DFT results

According to one-shot HSE06 on r²SCAN+rVV10 orbitals and geometries, a freestanding Hf0.5Zr0.5O2 membrane with (100) faces and 2 cation layers, derived from the polar oIII polymorph (Pca2_1) (polarization along c, alternating Hf and Zr planes, 2 O per 26 Å² cell on each surface replaced by 2 F each) (remark: not checked against measurements) has a γ_surf (mean of both faces, relative to the crystal and free HF and H2O at 0 K) of -1.09 J/m2, an energy above the monoclinic bulk (space group P21/c), with HF and H2O referenced to the free molecules at 0 K of -800.2 meV per cation and a bulk energy of the parent phase with respect to monoclinic P21/c bulk of 66.1 meV per cation.

According to PBEsol ΔSCF on r²SCAN geometries, the Ge-N pair (GeZr–NO) in m-zirconium dioxide (charge -1, on the O site with 4 Zr at 2.15 to 2.27 Å, atom: Zr with 6 O at 2.06 to 2.28 Å and 1 N at 2.26 Å, 2.3 Å from the defect) (remark: such values missed their lab check, which had only other elements) has a Zr 3d binding energy shift with respect to the pristine bulk of -0.58 eV.

According to HSE06 (relaxed in HSE06), a substitutional nitrogen impurity (N_O) in amorphous InGaZnO4 (at an O site originally bonded to Ga at 1.92 Å, Zn at 2.00 Å, Ga at 2.11 Å, In at 2.25 Å) (remark: a learned potential made the glass; not checked against measurements, and a related check on crystals missed; one site in one model) has an effective electron correlation energy (U) of -0.31 eV.

At the PBE0-D3(BJ) level, gaseous CoCp(CO)(NCMe) (NCMe: acetonitrile) (remark: a ground state's spin is unsure) shows a shortest center-to-ligand Co-C distance of 1.718 Å, a longest Co-C bond length, centre to ligand of 2.113 Å, a Co-N internuclear separation (center-ligand) of 1.818 Å, an intrinsic atomic orbital partial charge on the central cobalt of 0.66 e and a q_Bader(Co), central atom of 0.67 e.

At the RPBE//rev-vdW-DF2 level, SiCl3CH3 adsorbed on the Si-terminated C54 TiSi2(111) surface (remark: the same calculation in rev-vdW-DF2 missed its lab check) shows a chemisorption or physisorption energy (negative if bound) of 0.21 eV and a formation energy relative to CH4(g), SiH4(g), HCl(g) and H2(g) of -1.75 eV.

According to optB88-vdW//rev-vdW-DF2, the elementary step H2* → 2H* on Ru(0001) in the presence of 1.9 acac* per nm² (1.59 nm² cell, acac: acetylacetonate) (remark: the same calculation in rev-vdW-DF2 missed its lab check on clean surfaces' barriers; the clean surface's cell may differ in width) has a change in apparent activation energy relative to the clean surface, both measured from the gas phase of 0.12 eV.

According to scalar-relativistic PBE0, an isolated system of one neutral rubidium atom and one neutral strontium atom (lowest-energy state found, with respect to the isolated atoms) (remark: not checked against measurements) has a pair potential V(r) at r = 2.2 Å of 5.097 eV, a pair potential V(r) at r = 2.4 Å of 3.236 eV, a pair potential V(r) at r = 2.6 Å of 2.183 eV, a pair potential V(r) at r = 2.8 Å of 1.533 eV, a pair potential V(r) at r = 3 Å of 1.100 eV and a pair potential V(r) at r = 3.25 Å of 0.667 eV.

According to r2SCAN, the bcc W(110)/bcc W(110) contact with an hcp Ti(0001) interlayer (7 atomic planes) (bottom-up layer order, 15:14:15 surface-cell ratio, up to 1.3% applied strain, close-packed rows parallel) (remark: an idealized interface) has an interlayer distance between Ti and the upper W of 2.29 Å and a minimum Ti–W distance between the Ti and the top W of 2.67 Å.

At the RPBE on rescaled rev-vdW-DF2 geometries level, W in place of one N atom 0.8 Å below the N-terminated ε-TaN(10-11) surface (W relaxes off the site) (remark: the same calculation in rev-vdW-DF2 missed its lab check on pure metals; reference state: metastable, as a structure with a displaced host atom lies over 1 eV lower) shows a solute segregation energy (zero at the corresponding site 4.8 Å deep, negative where this site is more stable) of -6.09 eV.

At the r²SCAN+rVV10//PBE0-D3(BJ) level, the gas-phase reaction Al(CH3CH(CH2)CH3)2Cp → Al(CH3CH(CH2)CH3)Cp + CH3CH(CH2)CH3 (remark: not checked against measurements) shows a Δ_rH(298 K) of 279.4 kJ mol⁻¹.

At the HSE06 ΔSCF on r²SCAN+rVV10 geometries level, a Si atom (in Cl2Si; bonded to 2 Cl, and to Si and Ge of the surface) of reacted SiCl2 (inserted into a surface Ge-Si bond) on Si0.5Ge0.5(100)-(2×1), with one H on each dimer atom (coverage 0.82 per nm²) (remark: not checked against measurements; one random arrangement of the alloy; other products may be lower) shows a Si 2p3/2 binding energy shift relative to Si bonded to 2 Cl in gas-phase SiCl2 of -3.46 eV.

At the HSE06 level, H_i defect in amorphous In-Ga-Zn oxide, cation ratio In:Ga:Zn = 4:2:3 (remark: a learned potential made the glass; not checked against measurements; the RPA puts such levels lower in energy; some of its traps are shallow in r2SCAN, and may ionise in a larger cell) shows an inter-sample standard deviation of the +1/-1 thermodynamic charge transition level, between the lowest-energy sites of each charge state of 0.24 eV.

At the HSE06 ΔSCF on r²SCAN geometries level, a Ga atom (neighbours O at 1.84, 1.84 and 1.87 Å; H at 1.61 Å; nearest metal Zn at 3.19 Å; 1.61 Å from the defect) at an O vacancy holding two H (charge 0; as two H on metals; the missing O was bonded to 2 Ga and 1 Zn; nearest metals Zn at 1.9 Å, Ga at 1.9 Å, Ga at 2.1 Å, Ga at 3.0 Å and Ga at 3.1 Å) in amorphous 1:1:4 indium-gallium-zinc oxide (remark: not checked against measurements; a learned potential made the glass; includes a lasting rearrangement of the glass) shows a Ga 2p core-level shift (CLS) from the mean Ga binding energy in the pristine film of -0.14 eV.

According to HSE06 on r²SCAN+rVV10 geometries, B-doped wurtzite AlN with B on 4.17% of cation sites (fully relaxed, single Al46B2N48 SQS) (remark: this method missed its lab check) has a calculated band gap (counting any defect levels) of 5.66 eV.

According to r²SCAN+rVV10, the reaction O-[C4H12NSi]* + HfCp(NMe2)3 → O-Hf(C5H5)(NMe2)2* + [C4H12NSi]NMe2 (HfCp(NMe2)3 = (cyclopentadienyl)tris(dimethylamido)hafnium) at a full inhibitor layer of bis(dimethylamino)dimethylsilane (bound by SiMe2(NMe2)2 + H* → SiC4H12N* + C2H7N; 1.7 per nm²) on a-HfO2 slab with 6.7 surface OH per nm² (1.19 nm² supercell) (remark: an unconfirmed saddle; one patch of a glass that a learned potential made; other bonds change too) has a reacting Si-N distance at the transition state of 2.60 Å, a reacting Hf-O distance at the transition state of 2.64 Å, a reacting Si-O distance at the transition state of 1.67 Å and a reacting Hf-N distance at the transition state of 2.16 Å.

At the scalar-relativistic Hartree-Fock level, an isolated pair of neutral N and Na atoms (lowest electronic state found, relative to the separate atoms) (remark: not checked against measurements) shows a pair potential V(r) at r = 0.3 Å of 848.5 eV, a pair potential V(r) at r = 0.35 Å of 594.8 eV, a pair potential V(r) at r = 0.4 Å of 423.3 eV, a pair potential V(r) at r = 0.45 Å of 305.8 eV, a pair potential V(r) at r = 0.5 Å of 224.3 eV and a pair potential V(r) at r = 0.6 Å of 125.7 eV.

At the RPBE//rev-vdW-DF2 level, the loss of one O atom from adsorbed CCO to the Rh(211) surface, leaving C2* and O* (remark: not checked against measurements) shows a reaction energy relative to isolated adsorbed species, without coadsorbate interactions of 0.25 eV.

At the r²SCAN+rVV10 level, planar-constrained hexagonal h-AlN with 41.7% of the cations replaced by Lu (fully relaxed, single Al28Lu20N48 SQS) shows an average Bader charge of Al of 2.49 e, an average Bader charge of Lu of 1.93 e and an average Bader charge of N of -2.26 e.

According to DD-r²SCAN, a La vacancy (VLa) in hexagonal lanthana [P-3m1] (overall spin moment 1 μB when the defect charge is -2, 0 μB when it is -3) (remark: one charge is never the lowest (negative U); such values missed their lab check) has an effective phonon frequency ħΩ for charge state -2 in the -2/-3 configuration coordinate diagram of 22 meV, a Franck–Condon energy E_FC in final charge state -3, from the ground-state geometry of initial charge state -2 of 1.42 eV, a Huang–Rhys factor in charge state -3, starting from the geometry of charge state -2 of 50, an effective phonon frequency ħΩ for charge state -3 in the -2/-3 configuration coordinate diagram of 25 meV and a full width at half maximum of the emission band at 0 K for electron capture at charge -2 of 0.53 eV.

According to PBE0-D3(BJ)/SMD//B3LYP-D4, the aqueous cleavage of the Si-O bond of Si(CH2SiH3)(OH)2-OSiH3 (a cluster model of a low-k film or a silane's monolayer) by H3PO4 (3 further explicit waters, etchant at 1 mol/L, associative path) (remark: this method missed its lab check; the change with temperature is unreliable) has a log10 of the pseudo-first-order Eyring rate constant per bond in s⁻¹ at 80 °C and 1 mol/L etchant of -0.6 and a log10 of the pseudo-first-order Eyring rate constant per bond in s⁻¹ at 160 °C and 1 mol/L etchant of -0.3.

According to transition-state theory on HSE06-D3(BJ)//r²SCAN+rVV10, the reaction O-H* + Ru(EtCp)2 → O-Ru(EtCp)* + EtCpH (Ru(EtCp)2 = bis(ethylcyclopentadienyl)ruthenium) at a full inhibitor layer of (dimethylamino)trimethylsilane (bound by SiMe3(NMe2) + H* → SiC3H9* + C2H7N; 2.7 per nm²), less one molecule per cell, on amorphous Al2O3 with 7.2 OH per nm² (1.11 nm² cell, gas at 10 Pa) (remark: not checked against measurements; an unconfirmed saddle; one patch of a glass that a learned potential made; the slab has a lower form; with estimated vibrations) has a log10 of net reaction events per site per second at 150 °C, disregarding competing reactions of -27.4, a log10 of net reaction events per site per second at 250 °C, disregarding competing reactions of -22.7 and a log10 of net reaction events per site per second at 350 °C, disregarding competing reactions of -19.4.

According to RPBE, Mo on the Si site at the (103)[010] symmetric tilt grain boundary in C11b MoSi2 (0.99 nm² per antisite atom) (remark: not checked against measurements) has a Rice-Wang change in work of separation per antisite atom, with the antisite atom at its most stable site on either fracture surface (negative = embrittling) of -0.76 eV.

At the HSE06-D3(BJ)//r²SCAN+rVV10 with a ωB97M-V cluster correction level, the etch step (*N)2SiF2 + HF(g) + H2O(g) → (*N)SiF3 + *NH + H2O(g) (HF breaking the Si-N back bond, with H2O as the proton's relay; once the site has reacted with 1 HF) on amorphous Si3N4 with 4.3 NH2 and 4.3 NH per nm² (at the Si that starts bonded to F at 1.59, F at 1.61, N at 1.73 and N at 1.75 Å, whose 1.73 Å bond breaks, 1.16 nm² cell) (remark: not checked against measurements; a better way to the gas may need less; its edge-sharing tetrahedra may be unusually reactive; one patch of a glass that a learned potential made; one site of one small amorphous model; the surface is metastable, as it has a lower form) shows a desorption energy E_des of the volatile product of 0.53 eV.

According to rev-vdW-DF2, the band of the antisymmetric Si-C stretch of CH3 bonded to Si (mixed with the rock of CH3 bonded to Si; symmetric Si-N stretch of NH bonded to two Si; the higher in wavenumber of 2 such; one mode per cell) at the reacting site after the step N-H* + SiMe3(NMe2) → N-SiMe3* + HNMe2 on α-cristobalite SiO2(101) slab bearing 4.9 NH2 per square nanometer of surface (cell area 1.6 nm²) (remark: one of several forms of this termination; the product may have lower forms) has a mean bond distance of the stretching bonds of 1.880 Å.

According to harmonic transition-state theory on rev-vdW-DF2, the elementary step SiFI* → SiI* + F* on the Ru/Si-terminated (110) surface of RuSi in the CsCl structure type (remark: this method missed its lab check on barriers) has a log10 of the forward rate constant in s⁻¹ at 200 °C of 4.9, a log10 of the forward rate constant in s⁻¹ at 300 °C of 6.2, a log10 of the forward rate constant in s⁻¹ at 400 °C of 7.1 and a log₁₀(k_−1/s⁻¹), reverse step, per site with θ = 1 for each reacting adsorbate, T = 300 °C of 11.8.

According to r²SCAN+rVV10, HF/GaAs(110) (8.9 molecules nm⁻² adsorbed on the clean surface) (1.35 nm² surface cell) has a ⟨q_Bader⟩ before modification, surface Ga sites taking up 1 added F of 0.68 e, a mean Bader charge of surface Ga bonded to 1 added F, after modification of 1.04 e, an initial mean bond distance to back-bonded As neighbours, intact bonds, for surface Ga that takes up 1 added F of 2.416 Å and a mean d(Ga–As) of intact back bonds, post-modification, surface Ga with 1 added F of 2.431 Å.

According to HSE06, an O atom (bonded to 3 Hf at 2.03 to 2.15 Å; 4.9 Å into the amorphous HfO2 from the interface) in a stack of HfO2-on-GaAs heterostructure with (110) substrate orientation (remark: one small model of the interface) has an oxygen partial atomic charge (IAO scheme, ground state) of -0.77 e.

According to HSE06, antisite N on the Al sublattice (NAl) in aluminum nitride (AlN) (charge +3, spin 1/2, about Cs symmetry, nucleus: N with 3 Al at 1.88 to 1.91 Å, with the most spin) has a p-orbital spin population in the atom's PAW sphere of 0.523 electrons.

According to rev-vdW-DF2, the dissociation of adsorbed CH2CC into adsorbed CHCC and H on the Al/Co-terminated CoAl(110) surface (remark: this method missed its lab check) has a forward activation barrier from the adsorbed reactant of 0.83 eV.

At the r2SCAN level, a Zn atom (with a share of the trapped electrons; neighbours O at 1.92 and 1.93 Å; nearest metal Zn at 2.44 Å; 4.16 Å from the defect) at interstitial H (charge -1; as a hydroxyl; nearest metals Ga at 2.4 Å, Zn at 2.4 Å, Zn at 2.7 Å, Zn at 3.1 Å and Zn at 3.2 Å) in a-GaZnO (Ga:Zn = 1:1) (remark: such values missed their lab check; a learned potential made the glass; metals trap two of the electrons, and in HSE06 such forms are almost never as stable as charge +1; includes a lasting rearrangement of the glass) shows a ⁶⁷Zn quadrupolar coupling constant C_Q of 40.0 MHz and an EFG asymmetry parameter η of 0.08.

At the scalar-relativistic Hartree-Fock level, an isolated pair of neutral C and Ca atoms (lowest electronic state found, relative to the separate atoms) (remark: not checked against measurements) shows a pair potential V(r) at r = 0.8 Å of 70.63 eV, a pair potential V(r) at r = 0.9 Å of 42.02 eV, a pair potential V(r) at r = 1 Å of 25.98 eV, a pair potential V(r) at r = 1.1 Å of 17.02 eV, a pair potential V(r) at r = 1.2 Å of 11.91 eV and a pair potential V(r) at r = 1.3 Å of 8.777 eV.

At the scalar-relativistic r²SCAN level, an isolated system of one neutral calcium atom and one neutral rubidium atom (lowest state identified, negative values mean the rubidium end is negative) shows a dipole moment at a separation of 1.2 Å of -0.41 D, a dipole moment at a separation of 1.3 Å of -0.33 D, a dipole moment at a separation of 1.4 Å of -0.09 D, a dipole moment at a separation of 1.5 Å of 0.19 D, a dipole moment at a separation of 1.6 Å of 0.99 D and a dipole moment at a separation of 1.8 Å of 1.65 D.